Relaxed structures from a DFT study of the reaction O-H* + O-SiH2(NEt2)* → (O)2SiH2* + HNEt2 (later ligand exchange; following O-H* + SiH2(NEt2)2 → O-SiH2(NEt2)* + HNEt2; the grafted Si is bonded to one O of the surface) on hydroxylated monoclinic HfO2(001), with 7.6 bridging OH per nm²

They can include metastable forms, forms that only their symmetry keeps from distorting, and reference structures, such as a clean host or a free molecule. Many lattices were held, and may come from another functional. Learned potentials proposed many of the starting structures, and made any amorphous part.

A slab (4 C, 27 H, 32 Hf, 1 N, 72 O and 1 Si atoms), relaxed in r2SCAN+rVV10 with the first 36 atoms held:
137
Lattice="10.179 0 0 0 10.3684 0 0 0 30" pbc="T T F"
H 3.292 1.962 6
H 8.381 1.962 6.001
H 3.289 7.146 6
H 8.379 7.145 6
O 3.831 1.323 6.473
O 8.92 1.324 6.473
O 3.829 6.508 6.472
O 8.919 6.507 6.472
H 0.565 0.193 6.641
H 5.654 0.192 6.641
H 0.564 5.377 6.64
H 5.653 5.374 6.643
O 4.339 3.886 6.775
O 9.429 3.885 6.775
O 4.34 9.07 6.774
O 9.429 9.07 6.774
O 1.188 0.791 7.1
O 6.277 0.791 7.099
O 1.187 5.975 7.099
O 6.276 5.973 7.1
Hf 2.993 4.966 7.691
Hf 8.083 4.966 7.691
Hf 2.994 10.15 7.691
Hf 8.083 10.15 7.691
Hf 5.069 2.406 7.925
Hf 10.158 2.406 7.924
Hf 5.069 7.59 7.924
Hf 10.158 7.59 7.924
O 1.733 3.438 8.218
O 6.823 3.437 8.218
O 1.733 8.621 8.218
O 6.823 8.621 8.218
O 3.591 1.225 9.029
O 8.681 1.225 9.029
O 3.592 6.409 9.028
O 8.681 6.409 9.028
O 4.034 3.888 9.307
O 9.122 3.887 9.307
O 4.035 9.072 9.305
O 9.123 9.073 9.306
O 5.9 1.647 9.831
O 0.809 1.65 9.834
O 0.81 6.832 9.832
O 5.901 6.831 9.832
Hf 2.465 2.77 10.196
Hf 7.552 2.772 10.197
Hf 2.463 7.957 10.195
Hf 7.553 7.957 10.196
Hf 4.697 0.216 10.653
Hf 9.786 0.218 10.652
Hf 4.697 5.401 10.651
Hf 9.786 5.4 10.65
O 1.299 4.261 10.935
O 6.388 4.262 10.939
O 6.389 9.448 10.938
O 1.303 9.456 10.928
O 3.127 1.326 11.597
O 8.215 1.328 11.596
O 3.127 6.511 11.592
O 8.215 6.51 11.594
O 3.62 3.835 11.865
O 8.708 3.837 11.867
O 3.621 9.021 11.859
O 8.708 9.021 11.862
O 0.349 0.893 12.538
O 5.446 0.897 12.531
O 0.351 6.071 12.525
O 5.445 6.08 12.528
Hf 2.053 4.945 12.805
Hf 7.142 4.949 12.81
Hf 2.052 10.13 12.806
Hf 7.148 10.135 12.809
Hf 4.278 2.395 13.268
Hf 9.371 2.404 13.268
Hf 4.282 7.584 13.258
Hf 9.37 7.577 13.259
O 0.861 3.5 13.614
O 5.949 3.499 13.613
O 0.876 8.655 13.576
O 5.956 8.682 13.606
O 2.698 1.277 14.167
O 7.8 1.282 14.169
O 2.709 6.457 14.155
O 7.79 6.469 14.164
O 3.166 3.942 14.425
O 8.256 3.957 14.428
O 3.173 9.128 14.413
O 8.268 9.138 14.425
O 10.079 6.936 15.241
O 4.986 1.759 15.261
O 10.066 1.787 15.274
O 4.984 6.953 15.252
Hf 1.669 2.768 15.534
Hf 6.756 2.766 15.528
Hf 1.676 7.93 15.503
Hf 6.758 7.945 15.517
Hf 3.729 0.213 15.777
Hf 8.835 0.225 15.781
Hf 3.742 5.396 15.774
Hf 8.819 5.407 15.79
O 0.518 9.599 16.198
O 0.47 4.405 16.325
O 5.562 4.404 16.314
O 5.558 9.588 16.314
O 2.387 1.299 16.718
O 7.442 1.276 16.705
H 6.189 5.041 16.728
O 7.415 6.448 16.696
O 2.392 6.473 16.703
H 1.094 10.194 16.723
H 6.194 10.248 16.678
H 1.09 5.02 16.773
O 8.028 8.992 16.938
O 2.91 3.85 16.981
O 7.995 3.842 16.974
O 2.912 9.019 16.967
H 3.448 3.193 17.432
H 3.46 8.363 17.409
H 8.537 3.212 17.459
H 9.632 7.456 18.278
H 9.825 2.104 18.351
Si 8.642 8.559 18.395
H 1.15 8.92 18.904
N 9.511 9.92 19.002
H 1.307 0.273 19.127
H 7.799 0.723 19.114
H 7.505 8.167 19.265
C 9.495 2.003 19.394
C 0.722 9.768 19.444
C 8.78 0.673 19.596
H 8.834 2.838 19.645
H 0.213 2.093 20.011
H 8.605 0.517 20.672
C 0.885 9.549 20.943
H 1.939 9.395 21.188
H 0.326 8.668 21.272
H 0.535 0.038 21.524

A slab (16 H, 32 Hf, 72 O and 1 Si atoms), relaxed in r2SCAN+rVV10 with the first 36 atoms held:
121
Lattice="10.179 0 0 0 10.3684 0 0 0 30" pbc="T T F"
H 3.292 1.962 6
H 8.381 1.962 6.001
H 3.289 7.146 6
H 8.379 7.145 6
O 3.831 1.323 6.473
O 8.92 1.324 6.473
O 3.829 6.508 6.472
O 8.919 6.507 6.472
H 0.565 0.193 6.641
H 5.654 0.192 6.641
H 0.564 5.377 6.64
H 5.653 5.374 6.643
O 4.339 3.886 6.775
O 9.429 3.885 6.775
O 4.34 9.07 6.774
O 9.429 9.07 6.774
O 1.188 0.791 7.1
O 6.277 0.791 7.099
O 1.187 5.975 7.099
O 6.276 5.973 7.1
Hf 2.993 4.966 7.691
Hf 8.083 4.966 7.691
Hf 2.994 10.15 7.691
Hf 8.083 10.15 7.691
Hf 5.069 2.406 7.925
Hf 10.158 2.406 7.924
Hf 5.069 7.59 7.924
Hf 10.158 7.59 7.924
O 1.733 3.438 8.218
O 6.823 3.437 8.218
O 1.733 8.621 8.218
O 6.823 8.621 8.218
O 3.591 1.225 9.029
O 8.681 1.225 9.029
O 3.592 6.409 9.028
O 8.681 6.409 9.028
O 4.033 3.885 9.315
O 9.119 3.879 9.313
O 4.027 9.07 9.314
O 9.123 9.068 9.306
O 0.83 1.62 9.806
O 5.907 1.638 9.819
O 0.83 6.803 9.789
O 5.911 6.821 9.818
Hf 2.462 2.767 10.2
Hf 7.547 2.775 10.203
Hf 2.457 7.95 10.193
Hf 7.55 7.96 10.196
Hf 9.789 0.221 10.647
Hf 9.792 5.405 10.641
Hf 4.689 0.226 10.654
Hf 4.705 5.405 10.655
O 6.369 9.434 10.947
O 1.279 4.228 10.958
O 6.389 4.257 10.96
O 1.268 9.406 10.976
O 3.13 1.333 11.603
O 8.222 1.332 11.598
O 3.14 6.518 11.587
O 8.221 6.512 11.605
O 8.712 3.845 11.902
O 3.617 3.855 11.887
O 3.6 9.036 11.884
O 8.697 9.035 11.859
O 0.416 6.161 12.425
O 0.389 0.955 12.483
O 5.478 0.95 12.49
O 5.476 6.124 12.507
Hf 2.041 4.944 12.818
Hf 7.151 4.962 12.839
Hf 2.031 10.123 12.831
Hf 7.152 10.158 12.793
Hf 4.295 2.403 13.276
Hf 9.383 2.391 13.286
Hf 4.251 7.573 13.257
Hf 9.359 7.554 13.253
O 5.945 3.55 13.643
O 5.878 8.776 13.631
O 0.821 3.556 13.675
O 0.753 8.81 13.716
O 2.721 6.438 14.141
O 2.708 1.266 14.167
O 7.817 1.277 14.179
O 7.772 6.462 14.211
O 8.216 9.126 14.418
O 3.166 3.92 14.461
O 8.294 3.932 14.502
O 3.143 9.07 14.471
O 0.026 6.706 14.991
O 0.027 1.585 15.243
O 5.047 1.72 15.198
O 5.043 6.895 15.219
Hf 6.759 2.801 15.541
Hf 6.662 8.077 15.46
Hf 1.689 2.779 15.557
Hf 1.589 7.954 15.57
Hf 3.697 0.25 15.768
Hf 8.807 0.208 15.813
Hf 3.716 5.435 15.789
Hf 8.916 5.418 15.835
O 0.401 4.25 16.412
O 5.491 4.346 16.363
O 5.392 9.533 16.374
O 10.107 8.909 16.584
O 7.606 1.451 16.728
O 2.44 6.578 16.691
O 2.586 1.493 16.773
O 7.767 6.836 16.756
O 2.519 9.293 16.919
H 0.974 4.715 17.05
O 7.765 9.165 16.99
H 6.012 9.929 17.013
O 2.828 3.993 17.053
O 7.862 4.049 17.084
H 6.044 4.683 17.086
H 9.883 6.663 17.431
Si 8.931 7.969 17.43
H 3.341 3.291 17.468
H 8.327 3.39 17.611
H 1.967 9.712 17.584
H 8.936 8.107 18.901

A slab (16 H, 32 Hf, 72 O and 1 Si atoms), relaxed in r2SCAN+rVV10 with the first 36 atoms held:
121
Lattice="10.179 0 0 0 10.3684 0 0 0 30" pbc="T T F"
H 3.292 1.962 6
H 8.381 1.962 6.001
H 3.289 7.146 6
H 8.379 7.145 6
O 3.831 1.323 6.473
O 8.92 1.324 6.473
O 3.829 6.508 6.472
O 8.919 6.507 6.472
H 0.565 0.193 6.641
H 5.654 0.192 6.641
H 0.564 5.377 6.64
H 5.653 5.374 6.643
O 4.339 3.886 6.775
O 9.429 3.885 6.775
O 4.34 9.07 6.774
O 9.429 9.07 6.774
O 1.188 0.791 7.1
O 6.277 0.791 7.099
O 1.187 5.975 7.099
O 6.276 5.973 7.1
Hf 2.993 4.966 7.691
Hf 8.083 4.966 7.691
Hf 2.994 10.15 7.691
Hf 8.083 10.15 7.691
Hf 5.069 2.406 7.925
Hf 10.158 2.406 7.924
Hf 5.069 7.59 7.924
Hf 10.158 7.59 7.924
O 1.733 3.438 8.218
O 6.823 3.437 8.218
O 1.733 8.621 8.218
O 6.823 8.621 8.218
O 3.591 1.225 9.029
O 8.681 1.225 9.029
O 3.592 6.409 9.028
O 8.681 6.409 9.028
O 4.034 3.887 9.308
O 9.124 3.892 9.299
O 4.036 9.073 9.304
O 9.121 9.068 9.306
O 5.904 1.643 9.823
O 0.808 1.653 9.836
O 0.806 6.837 9.837
O 5.905 6.823 9.83
Hf 2.465 2.772 10.201
Hf 7.554 2.775 10.187
Hf 2.464 7.956 10.189
Hf 7.553 7.955 10.203
Hf 4.695 0.223 10.649
Hf 9.792 0.207 10.645
Hf 4.693 5.4 10.654
Hf 9.785 5.399 10.655
O 1.306 4.277 10.925
O 6.385 9.446 10.937
O 1.309 9.452 10.924
O 6.372 4.25 10.952
O 3.128 1.323 11.595
O 8.217 1.32 11.582
O 3.12 6.512 11.597
O 8.208 6.509 11.62
O 8.701 3.829 11.828
O 3.623 3.838 11.872
O 3.622 9.017 11.858
O 8.707 9.013 11.87
O 0.35 0.871 12.524
O 5.462 0.924 12.512
O 0.336 6.059 12.55
O 5.446 6.104 12.522
Hf 2.052 4.939 12.811
Hf 7.141 4.954 12.805
Hf 2.055 10.132 12.802
Hf 7.158 10.158 12.788
Hf 9.375 2.395 13.234
Hf 4.302 2.404 13.292
Hf 4.245 7.573 13.251
Hf 9.366 7.565 13.303
O 0.891 3.456 13.562
O 0.857 8.669 13.589
O 5.923 8.709 13.608
O 5.94 3.555 13.665
O 7.809 1.291 14.146
O 2.705 1.279 14.155
O 2.699 6.464 14.164
O 7.731 6.453 14.247
O 8.321 3.945 14.338
O 3.164 3.951 14.432
O 3.16 9.129 14.414
O 8.235 9.15 14.418
O 4.984 1.753 15.249
O 10.065 1.783 15.245
O 5.006 6.931 15.266
O 10.038 6.988 15.269
Hf 6.7 8.018 15.429
Hf 1.671 2.746 15.509
Hf 1.638 7.958 15.528
Hf 6.794 2.804 15.565
Hf 3.735 0.221 15.771
Hf 8.825 0.248 15.773
Hf 8.825 5.275 15.788
Hf 3.709 5.391 15.801
O 0.5 4.442 16.196
O 0.492 9.63 16.279
O 5.578 9.605 16.308
O 5.42 4.33 16.42
H 1.098 5.085 16.644
O 7.412 1.241 16.68
O 2.372 1.28 16.698
O 2.35 6.478 16.706
H 1.116 10.255 16.714
H 6.215 10.288 16.652
O 7.857 3.965 16.834
O 7.568 6.637 16.892
O 2.826 3.845 16.984
H 6.101 4.743 16.98
O 2.918 9.024 16.962
O 8.058 9.033 16.981
H 3.404 3.224 17.436
H 3.41 8.379 17.475
Si 8.292 7.728 17.908
H 9.711 7.345 18.125
H 7.576 7.811 19.198

A slab (16 H, 32 Hf, 72 O and 1 Si atoms), relaxed in r2SCAN+rVV10 with the first 36 atoms held:
121
Lattice="10.179 0 0 0 10.3684 0 0 0 30" pbc="T T F"
H 3.292 1.962 6
H 8.381 1.962 6.001
H 3.289 7.146 6
H 8.379 7.145 6
O 3.831 1.323 6.473
O 8.92 1.324 6.473
O 3.829 6.508 6.472
O 8.919 6.507 6.472
H 0.565 0.193 6.641
H 5.654 0.192 6.641
H 0.564 5.377 6.64
H 5.653 5.374 6.643
O 4.339 3.886 6.775
O 9.429 3.885 6.775
O 4.34 9.07 6.774
O 9.429 9.07 6.774
O 1.188 0.791 7.1
O 6.277 0.791 7.099
O 1.187 5.975 7.099
O 6.276 5.973 7.1
Hf 2.993 4.966 7.691
Hf 8.083 4.966 7.691
Hf 2.994 10.15 7.691
Hf 8.083 10.15 7.691
Hf 5.069 2.406 7.925
Hf 10.158 2.406 7.924
Hf 5.069 7.59 7.924
Hf 10.158 7.59 7.924
O 1.733 3.438 8.218
O 6.823 3.437 8.218
O 1.733 8.621 8.218
O 6.823 8.621 8.218
O 3.591 1.225 9.029
O 8.681 1.225 9.029
O 3.592 6.409 9.028
O 8.681 6.409 9.028
O 4.034 3.887 9.308
O 9.122 3.886 9.308
O 4.033 9.071 9.31
O 9.121 9.071 9.31
O 0.815 1.644 9.828
O 5.906 1.638 9.823
O 0.813 6.829 9.826
O 5.907 6.823 9.82
Hf 2.465 2.771 10.198
Hf 7.552 2.77 10.197
Hf 2.461 7.958 10.197
Hf 7.551 7.955 10.196
Hf 4.696 5.405 10.65
Hf 9.788 5.401 10.649
Hf 4.696 0.22 10.653
Hf 9.788 0.219 10.653
O 1.299 4.259 10.937
O 6.38 4.254 10.944
O 1.295 9.444 10.944
O 6.377 9.433 10.952
O 3.13 1.328 11.599
O 8.218 1.328 11.596
O 3.129 6.514 11.594
O 8.221 6.512 11.59
O 3.623 3.838 11.872
O 8.705 3.84 11.87
O 3.615 9.029 11.875
O 8.703 9.027 11.875
O 0.363 0.909 12.52
O 5.462 0.923 12.51
O 0.364 6.089 12.514
O 5.461 6.114 12.507
Hf 2.053 4.943 12.809
Hf 7.138 4.948 12.806
Hf 2.054 10.137 12.819
Hf 7.141 10.136 12.814
Hf 4.284 2.392 13.275
Hf 9.372 2.396 13.27
Hf 4.268 7.58 13.266
Hf 9.378 7.578 13.259
O 0.854 3.511 13.612
O 5.933 3.528 13.632
O 0.852 8.7 13.615
O 5.908 8.746 13.653
O 7.787 6.47 14.148
O 2.714 1.275 14.172
O 7.791 1.27 14.166
O 2.697 6.46 14.158
O 3.165 3.938 14.433
O 8.255 3.949 14.437
O 3.159 9.122 14.453
O 8.261 9.105 14.453
O 10.095 1.748 15.231
O 5.006 6.908 15.208
O 10.086 6.926 15.229
O 5.025 1.715 15.259
Hf 1.668 2.765 15.528
Hf 6.755 2.797 15.542
Hf 6.756 7.927 15.488
Hf 1.65 7.954 15.531
Hf 3.732 0.208 15.816
Hf 8.816 0.229 15.78
Hf 3.728 5.404 15.78
Hf 8.819 5.417 15.786
O 0.458 4.387 16.318
O 5.537 4.393 16.348
O 0.413 9.561 16.314
O 5.426 9.479 16.516
O 2.414 1.326 16.719
O 7.597 1.427 16.723
O 2.411 6.512 16.709
O 7.455 6.507 16.678
H 1.07 4.955 16.826
H 6.157 4.985 16.821
H 1.015 10.07 16.888
O 2.882 3.873 16.988
O 7.974 3.927 17.014
O 2.796 9.068 17.025
O 7.802 9.187 17.044
H 8.493 3.236 17.438
H 3.401 3.222 17.469
H 3.311 8.399 17.486
Si 6.425 9.587 17.841
H 6.313 0.479 18.594
H 6.081 8.466 18.753

A slab (16 H, 32 Hf, 72 O and 1 Si atoms), relaxed in r2SCAN+rVV10 with the first 36 atoms held:
121
Lattice="10.179 0 0 0 10.3684 0 0 0 30" pbc="T T F"
H 3.292 1.962 6
H 8.381 1.962 6.001
H 3.289 7.146 6
H 8.379 7.145 6
O 3.831 1.323 6.473
O 8.92 1.324 6.473
O 3.829 6.508 6.472
O 8.919 6.507 6.472
H 0.565 0.193 6.641
H 5.654 0.192 6.641
H 0.564 5.377 6.64
H 5.653 5.374 6.643
O 4.339 3.886 6.775
O 9.429 3.885 6.775
O 4.34 9.07 6.774
O 9.429 9.07 6.774
O 1.188 0.791 7.1
O 6.277 0.791 7.099
O 1.187 5.975 7.099
O 6.276 5.973 7.1
Hf 2.993 4.966 7.691
Hf 8.083 4.966 7.691
Hf 2.994 10.15 7.691
Hf 8.083 10.15 7.691
Hf 5.069 2.406 7.925
Hf 10.158 2.406 7.924
Hf 5.069 7.59 7.924
Hf 10.158 7.59 7.924
O 1.733 3.438 8.218
O 6.823 3.437 8.218
O 1.733 8.621 8.218
O 6.823 8.621 8.218
O 3.591 1.225 9.029
O 8.681 1.225 9.029
O 3.592 6.409 9.028
O 8.681 6.409 9.028
O 4.034 3.887 9.303
O 9.122 3.885 9.303
O 4.032 9.07 9.311
O 9.125 9.074 9.308
O 0.81 1.648 9.838
O 5.904 1.64 9.825
O 0.811 6.834 9.831
O 5.906 6.828 9.82
Hf 2.465 2.774 10.194
Hf 7.552 2.769 10.195
Hf 2.46 7.961 10.204
Hf 7.554 7.956 10.192
Hf 4.692 5.408 10.647
Hf 9.788 5.396 10.643
Hf 4.694 0.218 10.652
Hf 9.794 0.216 10.662
O 1.298 4.261 10.931
O 6.38 4.258 10.933
O 6.383 9.443 10.941
O 1.306 9.454 10.948
O 3.123 1.328 11.603
O 8.215 1.327 11.609
O 3.125 6.515 11.596
O 8.221 6.508 11.582
O 3.615 3.841 11.855
O 8.703 3.835 11.858
O 3.628 9.032 11.884
O 8.706 9.019 11.86
O 5.458 0.915 12.509
O 0.359 6.072 12.515
O 5.457 6.111 12.499
O 0.345 0.884 12.555
Hf 2.056 4.948 12.804
Hf 7.142 4.965 12.786
Hf 2.069 10.134 12.843
Hf 7.138 10.13 12.8
Hf 9.395 7.578 13.246
Hf 4.247 2.38 13.257
Hf 9.359 2.395 13.273
Hf 4.288 7.588 13.282
O 0.834 3.505 13.603
O 5.911 3.539 13.616
O 0.892 8.665 13.595
O 5.976 8.69 13.624
O 7.822 6.464 14.142
O 2.681 1.292 14.187
O 7.756 1.268 14.211
O 2.706 6.467 14.16
O 3.145 3.945 14.408
O 8.229 3.954 14.401
O 8.323 9.114 14.419
O 3.187 9.143 14.475
O 4.981 1.743 15.182
O 5.033 6.864 15.203
O 10.093 6.946 15.235
O 10.004 1.798 15.277
Hf 1.631 2.764 15.531
Hf 6.696 2.807 15.457
Hf 6.784 7.915 15.517
Hf 1.685 7.953 15.528
Hf 8.822 0.168 15.759
Hf 3.736 5.384 15.765
Hf 8.857 5.397 15.751
Hf 3.728 0.251 15.907
O 0.434 9.609 16.241
O 0.505 4.447 16.309
O 5.564 4.399 16.338
O 5.435 9.37 16.307
O 2.238 1.271 16.712
H 1.135 5.074 16.729
H 6.21 5.069 16.666
O 7.489 6.436 16.694
O 2.408 6.477 16.704
H 1.053 10.256 16.668
O 7.231 1.227 16.777
O 8.063 3.722 16.835
O 2.935 3.806 16.943
O 7.717 9.25 16.934
O 2.8 9.044 17.038
Si 6.349 10.28 17.38
H 4.965 0.836 17.534
H 3.419 3.187 17.496
H 3.323 8.391 17.51
H 8.001 3.575 17.782
H 6.367 10.038 18.837

A slab (16 H, 32 Hf, 72 O and 1 Si atoms), relaxed in r2SCAN+rVV10 with the first 36 atoms held:
121
Lattice="10.179 0 0 0 10.3684 0 0 0 30" pbc="T T F"
H 3.292 1.962 6
H 8.381 1.962 6.001
H 3.289 7.146 6
H 8.379 7.145 6
O 3.831 1.323 6.473
O 8.92 1.324 6.473
O 3.829 6.508 6.472
O 8.919 6.507 6.472
H 0.565 0.193 6.641
H 5.654 0.192 6.641
H 0.564 5.377 6.64
H 5.653 5.374 6.643
O 4.339 3.886 6.775
O 9.429 3.885 6.775
O 4.34 9.07 6.774
O 9.429 9.07 6.774
O 1.188 0.791 7.1
O 6.277 0.791 7.099
O 1.187 5.975 7.099
O 6.276 5.973 7.1
Hf 2.993 4.966 7.691
Hf 8.083 4.966 7.691
Hf 2.994 10.15 7.691
Hf 8.083 10.15 7.691
Hf 5.069 2.406 7.925
Hf 10.158 2.406 7.924
Hf 5.069 7.59 7.924
Hf 10.158 7.59 7.924
O 1.733 3.438 8.218
O 6.823 3.437 8.218
O 1.733 8.621 8.218
O 6.823 8.621 8.218
O 3.591 1.225 9.029
O 8.681 1.225 9.029
O 3.592 6.409 9.028
O 8.681 6.409 9.028
O 4.032 3.887 9.311
O 9.123 3.886 9.308
O 4.03 9.071 9.311
O 9.122 9.07 9.309
O 0.821 1.632 9.819
O 5.903 1.643 9.827
O 0.821 6.818 9.812
O 5.903 6.828 9.829
Hf 2.462 2.771 10.198
Hf 7.551 2.773 10.196
Hf 2.46 7.954 10.198
Hf 7.552 7.956 10.199
Hf 9.789 5.407 10.647
Hf 4.694 0.219 10.653
Hf 9.785 0.219 10.652
Hf 4.697 5.403 10.653
O 1.289 4.249 10.95
O 6.387 4.262 10.943
O 6.379 9.438 10.945
O 1.278 9.419 10.967
O 3.128 1.328 11.596
O 8.22 1.33 11.59
O 3.131 6.514 11.592
O 8.22 6.511 11.593
O 3.617 3.841 11.874
O 8.712 3.846 11.87
O 3.612 9.029 11.876
O 8.703 9.028 11.876
O 0.376 0.935 12.502
O 5.454 0.909 12.517
O 0.385 6.128 12.492
O 5.447 6.091 12.529
Hf 2.052 4.95 12.813
Hf 7.143 4.956 12.812
Hf 2.049 10.138 12.82
Hf 7.136 10.127 12.811
Hf 4.285 2.395 13.269
Hf 9.382 2.408 13.253
Hf 4.277 7.586 13.27
Hf 9.374 7.576 13.275
O 0.844 3.536 13.64
O 5.954 3.505 13.614
O 5.931 8.704 13.631
O 0.797 8.781 13.701
O 7.815 1.285 14.149
O 2.712 1.277 14.168
O 2.7 6.465 14.161
O 7.794 6.472 14.158
O 3.172 3.939 14.437
O 8.263 3.946 14.435
O 3.148 9.123 14.437
O 8.233 9.122 14.446
O 5.02 1.737 15.238
O 10.134 1.694 15.237
O 10.111 6.862 15.188
O 4.983 6.955 15.257
Hf 1.693 2.767 15.55
Hf 6.756 2.77 15.523
Hf 6.748 7.948 15.549
Hf 1.669 7.958 15.548
Hf 8.835 0.235 15.741
Hf 3.74 0.218 15.799
Hf 3.733 5.41 15.782
Hf 8.826 5.39 15.793
O 5.557 4.4 16.298
O 0.45 4.351 16.364
O 5.565 9.575 16.361
O 0.252 9.279 16.539
O 7.495 1.276 16.689
O 2.489 1.374 16.725
H 6.184 5.035 16.717
O 7.407 6.429 16.675
O 2.392 6.503 16.71
H 6.197 10.192 16.788
H 1.062 4.928 16.863
O 7.986 3.831 16.987
O 2.903 3.901 17.006
O 8.025 8.982 17.039
O 2.888 9.056 16.987
H 3.419 3.229 17.462
H 8.521 3.188 17.46
H 3.425 8.407 17.451
Si 9.46 8.58 17.698
H 9.752 7.129 17.84
H 9.641 9.237 19.009

A slab (16 H, 32 Hf, 72 O and 1 Si atoms), relaxed in r2SCAN+rVV10 with the first 36 atoms held:
121
Lattice="10.179 0 0 0 10.3684 0 0 0 30" pbc="T T F"
H 3.292 1.962 6
H 8.381 1.962 6.001
H 3.289 7.146 6
H 8.379 7.145 6
O 3.831 1.323 6.473
O 8.92 1.324 6.473
O 3.829 6.508 6.472
O 8.919 6.507 6.472
H 0.565 0.193 6.641
H 5.654 0.192 6.641
H 0.564 5.377 6.64
H 5.653 5.374 6.643
O 4.339 3.886 6.775
O 9.429 3.885 6.775
O 4.34 9.07 6.774
O 9.429 9.07 6.774
O 1.188 0.791 7.1
O 6.277 0.791 7.099
O 1.187 5.975 7.099
O 6.276 5.973 7.1
Hf 2.993 4.966 7.691
Hf 8.083 4.966 7.691
Hf 2.994 10.15 7.691
Hf 8.083 10.15 7.691
Hf 5.069 2.406 7.925
Hf 10.158 2.406 7.924
Hf 5.069 7.59 7.924
Hf 10.158 7.59 7.924
O 1.733 3.438 8.218
O 6.823 3.437 8.218
O 1.733 8.621 8.218
O 6.823 8.621 8.218
O 3.591 1.225 9.029
O 8.681 1.225 9.029
O 3.592 6.409 9.028
O 8.681 6.409 9.028
O 4.034 3.886 9.302
O 9.122 3.885 9.303
O 4.032 9.07 9.31
O 9.125 9.074 9.308
O 0.81 1.649 9.838
O 5.904 1.64 9.825
O 0.81 6.835 9.832
O 5.906 6.827 9.82
Hf 2.465 2.774 10.194
Hf 7.553 2.768 10.195
Hf 2.461 7.961 10.204
Hf 7.554 7.955 10.191
Hf 4.692 5.407 10.646
Hf 9.789 5.395 10.643
Hf 4.695 0.217 10.652
Hf 9.795 0.214 10.662
O 1.3 4.262 10.93
O 6.38 4.257 10.933
O 6.384 9.442 10.941
O 1.307 9.455 10.946
O 3.124 1.327 11.604
O 8.215 1.327 11.61
O 3.125 6.515 11.597
O 8.221 6.508 11.582
O 3.616 3.84 11.855
O 8.703 3.834 11.858
O 3.628 9.031 11.883
O 8.706 9.019 11.86
O 5.458 0.913 12.51
O 0.358 6.069 12.517
O 5.457 6.109 12.499
O 0.344 0.881 12.555
Hf 2.056 4.947 12.804
Hf 7.142 4.963 12.785
Hf 2.069 10.134 12.842
Hf 7.139 10.129 12.801
Hf 9.395 7.577 13.246
Hf 4.248 2.379 13.257
Hf 9.358 2.394 13.272
Hf 4.286 7.587 13.282
O 0.836 3.5 13.6
O 5.913 3.538 13.616
O 0.894 8.662 13.593
O 5.975 8.687 13.624
O 7.822 6.461 14.141
O 2.683 1.291 14.187
O 7.756 1.266 14.211
O 2.706 6.467 14.16
O 3.145 3.945 14.406
O 8.232 3.95 14.401
O 8.323 9.112 14.419
O 3.188 9.142 14.473
O 4.98 1.745 15.184
O 5.032 6.862 15.203
O 10.09 6.949 15.237
O 10.003 1.798 15.277
Hf 1.63 2.763 15.529
Hf 6.698 2.807 15.459
Hf 6.783 7.913 15.517
Hf 1.684 7.952 15.527
Hf 8.856 5.396 15.749
Hf 8.822 0.167 15.758
Hf 3.736 5.382 15.765
Hf 3.727 0.25 15.906
O 0.436 9.61 16.237
O 5.565 4.4 16.34
O 0.508 4.451 16.3
O 5.434 9.367 16.307
O 2.234 1.267 16.709
H 1.137 5.084 16.715
H 6.212 5.077 16.657
O 7.485 6.431 16.693
O 2.405 6.472 16.703
H 1.055 10.263 16.658
O 7.229 1.226 16.776
O 8.067 3.722 16.836
O 2.937 3.801 16.941
O 7.717 9.248 16.933
O 2.8 9.041 17.036
Si 6.348 10.278 17.38
H 4.964 0.832 17.535
H 3.419 3.178 17.492
H 3.328 8.39 17.507
H 7.973 3.612 17.785
H 6.369 10.035 18.836
